Simulation summary

| formula | case | theory | remark | result |
|---|---|---|---|---|
| hydrogen-terminated Ge(111) surface | reaction GaCl3(g) + H* → GaCl2* + HCl(g) (exchange with a surface group; the two bonds swap partners) at a surface Ge atom, 1.25 nm² cell | ωB97M-V//r²SCAN+rVV10 | not checked against measurements | energy barrier measured from the adsorbed state 1.40 eV; TS energy vs. separated reactants 0.79 eV; activation energy of the reverse reaction starting from the adsorbed products 1.06 eV |
| hydroxylated (0001) surface of hexagonal La2O3 with 10.0 OH groups per nm² | reaction O-Ta(NMe2)4* + H2O → O-Ta(NMe2)3(OH)* + HNMe2 (co-reactant's ligand exchange; following O-H* + Ta(NMe2)5 → O-Ta(NMe2)4* + HNMe2; the grafted Ta is bonded to one O of the surface), 1.20 nm² cell | rev-vdW-DF2//r²SCAN+rVV10 | r2SCAN+rVV10 missed its lab check on barriers; a higher saddle may lie on the way; the barrier may be largely the molecule's release from another site | energy barrier measured from the adsorbed state 0.86 eV; TS energy vs. separated reactants 0.08 eV; activation energy of the reverse reaction starting from the adsorbed products 1.01 eV |
| wurtzite-phase ZnO(0001) ALD starting surface with 5.6 bridging hydroxyls (OH) per nm² | reaction OH* + MeOH → OMe* + H2O (surface group's replacement), 1.08 nm² cell | RPBE//r²SCAN+rVV10 | not checked against measurements; a barrierless path may exist; the polar slab has an unscreened field; the product isn't quite the equation's; the saddle may be that of another motion | energy barrier measured from the adsorbed state 0.00 eV; TS energy vs. separated reactants -0.24 eV; activation energy of the reverse reaction starting from the adsorbed products 0.36 eV; energetic span of the reaction path, desorption included (largest rise from any state to a later one) 0.75 eV |
| a-SiO2 (4.1 OH/nm²) | etch step (*O)SiF3 + CHF3(g) → *OCHF2 + SiF4(g) (CHF3 breaking the last Si-O back bond; once the site has reacted with 2 HF), at the Si that starts bonded to F at 1.56, F at 1.57, F at 1.57 and O at 1.60 Å, whose 1.60 Å bond breaks, 1.45 nm² cell | HSE06-D3(BJ)//r²SCAN+rVV10 | r2SCAN+rVV10 missed its lab check on barriers; one patch of a glass that a learned potential made; one site of one small amorphous model; the saddle may be that of another motion; the surface is metastable, as it has a lower form | activation energy Ea with respect to the adsorbed reactant state 2.22 eV; ETS (relative to separated reactants) 1.98 eV; reverse barrier height measured from the adsorbed product state 2.01 eV; overall reaction barrier, taken as the greatest climb from any state to a later one on the energy profile including desorption 2.22 eV |
| β-Si3N4(10-10) with 4.5 NH2 and 4.5 NH per nm² | reaction N-H* + WF6 → N-WF5* + HF (first ligand exchange), 1.32 nm² cell | RPBE//r²SCAN+rVV10 | r2SCAN+rVV10 missed its lab check on barriers; other bonds change too | reaction barrier with respect to the adsorbed initial state 0.72 eV; energy of the transition state with respect to the infinitely separated reactants 0.87 eV; Ea,rev (from adsorbed products) 1.19 eV; overall barrier for reaction and desorption, taken as the largest uphill energy difference from any earlier to any later state 0.87 eV |
| amorphous SrTiO3 | reaction Sr-O + NH3 → Sr-NH2 + H-O of one molecule with one Sr-O bond, at the bond with the lowest transition state found | PBE0-D3(BJ) on r²SCAN+rVV10 geometries | barely checked against measurements; a learned potential made the glass; probably about 0.2 eV too low, to judge by coupled cluster on molecules; the search is unsure in glasses with a metal; the attacked bond doesn't fully break | Ea (from the molecule's lowest state next to the bond) 0.53 eV |
| Si0.5Ge0.5(100)-(2×1), with one Cl on each dimer atom | etch step (*GeCl)(*Si)2SiCl + HCl(g) → (*GeCl)(*Si)SiCl2 + *SiH (HCl breaking the Si-Si back bond), at the Si that starts bonded to Cl at 2.05, Si at 2.34, Si at 2.36 and Ge at 2.47 Å, whose 2.36 Å bond breaks, 1.22 nm² cell | HSE06-D3(BJ)//r²SCAN+rVV10 | r2SCAN+rVV10 missed its lab check on barriers; one random arrangement of the alloy | activation energy Ea with respect to the adsorbed reactant state 1.71 eV; ETS (relative to separated reactants) 1.54 eV; reverse activation energy 1.53 eV; ΔE‡_overall (maximum of Ej − Ei with state j after state i) 1.71 eV |
| otherwise adsorbate-free GaN(10-10) surface | reaction NH3(g) + CH3* → NH2* + CH4(g) (exchange with a surface group; the molecule's H atom bonds to the surface group's C atom, and the rest of the molecule stays on the surface) at a surface Ga atom, a neighbouring N bears H, 1.32 nm² cell | HSE06-D3(BJ)//r²SCAN+rVV10 | not checked against measurements; a higher saddle may lie on the way; the barrier may be largely the molecule's release from another site; the saddle covers only a later part of the step | energy barrier measured from the adsorbed state 1.57 eV; TS energy vs. separated reactants -0.10 eV |